an adlayer of dmbd on Ru(10-15), 1.35 nm² cell, dmbd: 2,3-dimethylbutadiene; rev-vdW-DF2 (remark: not checked against measurements; a forced packing, past saturation); integral adsorption energy per adsorbate at 3.7 nm⁻² (negative if bound): -1.40 eV
CH3-covered Mo/Si-terminated tetragonal MoSi2(110), surface cell area 1.25 nm²; RPBE//rev-vdW-DF2 (remark: not checked against measurements); integral adsorption energy per adsorbate at 0.8 nm⁻² (negative if bound): -1.48 eV; integral adsorption energy per adsorbate at 5.6 nm⁻² (negative if bound): -1.48 eV; integral adsorption energy per adsorbate at 7.2 nm⁻² (negative if bound): -1.39 eV
NH3* on Al/Rh-terminated RhAl(110), surface cell area 1.01 nm²; rev-vdW-DF2 (remark: not checked against measurements; at best metastable in rev-vdW-DF2); integral adsorption energy per adsorbate at 5.9 nm⁻² (negative if bound): -0.52 eV
CH3* on Al/Co-terminated CoAl(110), surface cell area 0.91 nm²; rev-vdW-DF2 (remark: not checked against measurements); integral adsorption energy per adsorbate at 9.9 nm⁻² (negative if bound): -1.74 eV; integral adsorption energy per adsorbate at 11.0 nm⁻² (negative if bound): -1.56 eV
an adlayer of NO on Ir(211), 1.09 nm² cell; rev-vdW-DF2; integral adsorption energy per adsorbate at 0.9 nm⁻² (negative if bound): -2.93 eV; integral adsorption energy per adsorbate at 3.7 nm⁻² (negative if bound): -2.88 eV; integral adsorption energy per adsorbate at 5.5 nm⁻² (negative if bound): -2.68 eV; integral adsorption energy per adsorbate at 7.3 nm⁻² (negative if bound): -2.50 eV; integral adsorption energy per adsorbate at 9.1 nm⁻² (negative if bound): -2.41 eV; integral adsorption energy per adsorbate at 11.0 nm⁻² (negative if bound): -2.30 eV
Zn adatom overlayer on Rh(111), surface cell area 1.01 nm²; optB88-vdW//rev-vdW-DF2 (remark: not checked against measurements; lies above a mixture of thinner and denser layers in rev-vdW-DF2); integral adsorption energy per adsorbate at 4.0 nm⁻² (negative if bound): -1.72 eV; integral adsorption energy per adsorbate at 6.0 nm⁻² (negative if bound): -1.75 eV; integral adsorption energy per adsorbate at 7.9 nm⁻² (negative if bound): -1.76 eV; integral adsorption energy per adsorbate at 9.9 nm⁻² (negative if bound): -1.79 eV; integral adsorption energy per adsorbate at 11.9 nm⁻² (negative if bound): -1.80 eV; integral adsorption energy per adsorbate at 13.9 nm⁻² (negative if bound): -1.84 eV
NH3-covered Ni(111), surface cell area 0.85 nm²; r²SCAN+rVV10//rev-vdW-DF2 (remark: not checked against measurements; at best metastable in rev-vdW-DF2); integral adsorption energy per adsorbate at 7.1 nm⁻² (negative if bound): -0.56 eV
CO adlayer on the Si-terminated HfSi(210) surface (b < c < a), surface cell area 1.07 nm²; optB88-vdW//rev-vdW-DF2 (remark: not checked against measurements); integral adsorption energy per adsorbate at 0.9 nm⁻² (negative if bound): -1.39 eV; integral adsorption energy per adsorbate at 3.7 nm⁻² (negative if bound): -1.34 eV; integral adsorption energy per adsorbate at 5.6 nm⁻² (negative if bound): -1.35 eV; integral adsorption energy per adsorbate at 7.5 nm⁻² (negative if bound): -1.32 eV; integral adsorption energy per adsorbate at 9.4 nm⁻² (negative if bound): -1.21 eV; integral adsorption energy per adsorbate at 11.2 nm⁻² (negative if bound): -1.06 eV
NH3 adsorbed on Ni-terminated δ-Ni2Si(100) (axes b < a < c), surface cell area 1.05 nm²; optB88-vdW//rev-vdW-DF2 (remark: not checked against measurements; the program warned about an electronic state); integral adsorption energy per adsorbate at 7.6 nm⁻² (negative if bound): -0.59 eV
an adlayer of CH3 on Mo(321), 1.11 nm² cell; RPBE//rev-vdW-DF2; integral adsorption energy per adsorbate at 10.8 nm⁻² (negative if bound): -1.44 eV
NO/PtSi(011), Si-terminated (axes b < a < c), surface cell area 1.58 nm²; RPBE//rev-vdW-DF2 (remark: not checked against measurements); integral adsorption energy per adsorbate at 0.6 nm⁻² (negative if bound): -0.83 eV; integral adsorption energy per adsorbate at 2.5 nm⁻² (negative if bound): -0.74 eV; integral adsorption energy per adsorbate at 3.8 nm⁻² (negative if bound): -0.75 eV; integral adsorption energy per adsorbate at 5.1 nm⁻² (negative if bound): -0.73 eV
NH3-covered Co(0001), surface cell area 0.85 nm²; r²SCAN+rVV10//rev-vdW-DF2 (remark: not checked against measurements; at best metastable in rev-vdW-DF2); integral adsorption energy per adsorbate at 7.1 nm⁻² (negative if bound): -0.48 eV
overlayer of CO on Si-terminated C49-TiSi2(021) (a < c < b setting), surface cell area 1.36 nm²; RPBE//rev-vdW-DF2 (remark: not checked against measurements); integral adsorption energy per adsorbate at 0.7 nm⁻² (negative if bound): -0.69 eV; integral adsorption energy per adsorbate at 2.2 nm⁻² (negative if bound): -0.69 eV; integral adsorption energy per adsorbate at 3.7 nm⁻² (negative if bound): -0.70 eV; integral adsorption energy per adsorbate at 5.9 nm⁻² (negative if bound): -0.66 eV; integral adsorption energy per adsorbate at 7.4 nm⁻² (negative if bound): -0.64 eV; integral adsorption energy per adsorbate at 9.6 nm⁻² (negative if bound): -0.45 eV